DFT results

LiTlI₄O₁₂ [No. 2] was studied in r2SCAN+rVV10, where its hole density of states mass equals 3.4 m_e, its effective density of valence states at 300 K equals 1.6e+20 per cm³ and its distance to the next valence band equals 0.14 eV.

Within r2SCAN+rVV10, FrH₄I₃ [No. 12] is found to have a hole density of states mass of 2.3 m_e, an effective density of valence states at 300 K of 9e+19 per cm³ and a distance to the next valence band of 0.19 eV.

PtSeBr2 [P-1] was studied in r2SCAN+rVV10, where its hole density of states mass equals 3.3 m_e, its effective density of valence states at 300 K equals 1.5e+20 per cm³ and its distance to the next valence band equals 0.01 eV.

monoclinic GeAs was studied in r2SCAN+rVV10, where its hole density of states mass equals 1.1 m_e, its effective density of valence states at 300 K equals 2.8e+19 per cm³ and its distance to the next valence band equals 0.32 eV.

Within r2SCAN+rVV10, PbBeF4 [Pnma] is found to have a hole density of states mass of 8.0 m_e, an effective density of valence states at 300 K of 5.6e+20 per cm³ and a distance to the next valence band of 0.00 eV.

Sc₂O₂IBr [No. 12] was studied in r2SCAN+rVV10, where its hole density of states mass equals 3.5 m_e, its effective density of valence states at 300 K equals 1.6e+20 per cm³ and its distance to the next valence band equals 0.00 eV.

Within r2SCAN+rVV10, SnSrBr₄ [No. 12] is found to have a hole density of states mass of 2.0 m_e, an effective density of valence states at 300 K of 7.2e+19 per cm³ and a distance to the next valence band of 1.26 eV.

Within r2SCAN+U+rVV10, InFe₂Br₆Cl₂ [No. 1] is found to have a hole density of states mass of 6.8 m_e, an effective density of valence states at 300 K of 4.5e+20 per cm³ and a distance to the next valence band of its spin of 0.52 eV.